First-principles data

With DFT-LDA, we obtain for Al8 Co4 Hf1 in I4/mmm (+4.5% biaxial strain in (110), no Poisson relaxation) a density of states within about 0.4 eV of the Fermi energy of 0.673 states/eV per atom.
Calculations on FeCo2Pd in P4mm with DFT (PBEsol) yield a density of states within about 0.2 eV of the Fermi energy of 0.866 states/eV per atom, a Fermi-surface average of v_F of 3.344 10⁵ m/s, a degree of spin polarisation around E_F of -61.68 % and a maximum local spin moment of 2.826 μB.
With DFT (PBEsol), we obtain for B1 Co1 in Pnma (ε_biax = -2.25% in the (001) plane) a maximum first-shell bond length around cobalt of 2.117 Å and a strain perpendicular to the (001) plane of 2.018 %.
With DFT (PBEsol), we obtain for diamond-cubic Ge in Fd3̄m (at 8 GPa) a cell parameter a of 5.496 Å, a crystal density of 5.812 g/cm3, an average nearest-neighbor distance of 2.380 Å and a minimum distance from Ge to any other atom of 2.380 Å. Measurements on Ge (diamond cubic, Fd-3m) at ambient pressure find a density of 5.323 g/cm³ (293 K). Measurements on Ge (diamond structure, Fd-3m) at ambient pressure find a = 5.62 Å.
Calculations on Ge1 Si1 Sn1 in P3m1 with DFT (PBE) yield a V/N of 27 A^3/atom.
With DFT (PBEsol), we obtain for corundum V₂O₃ in R3̄c a crystal density of 5.297 g/cm3, an average nearest-neighbor distance of 1.949 Å, a cell parameter a of 4.780 Å, a cell parameter along the c axis of 14.24 Å and a mean distance d_avg of the 6 nearest atoms from the V site of 1.982 Å. Experimentally, V2O3 (R-3c) has a density of 4.87 g/cm³ (corundum, given as specific gravity) and a = 4.952, c = 14.003 Å (corundum, single crystal, metallic phase).
With PET-OMat-S (machine-learned potential), we obtain for C1 Ge5 Pb3 Si3 in P3m1 (remark: without LO-TO splitting) a maximum zone-center phonon frequency (no LO-TO splitting) of 441 cm^-1.
Calculations on anti-CdCl2-type Cs₂O (-2.25% biaxial strain in (0001), no Poisson relaxation) with r2SCAN meta-GGA (remark: without LO-TO splitting) yield a maximum zone-center phonon frequency (no LO-TO splitting) of 295 cm^-1.